First-principles data

Compound & Symmetry & measured & Method & Result \\
\hline
Rh$_{6}$ZrSi$_{4}$ & P$\bar{6}$m2 & - & r²SCAN & magnetic moment 0.00 μB/atom \\
La3AgSnS7 & P63 & - & r²SCAN & theoretical band gap 2.40 eV \\
MgF$_{2}$ & P4$_{2}$/nmc & MgF2 (P42/mnm): cohesive energy = 4.91 eV per atom (heats of formation); MgF2 (sellaite, rutile type, P42/mnm): density = 3.177 g/cm³ (291 K, X-ray diffraction) & r²SCAN & density 3.28 g/cm³; cohesive energy 4.88 eV/atom \\
VNa$_{3}$O$_{3}$Se & R3c & - & r2SCAN+rVV10 & magnetic moment 0.00 μB/atom \\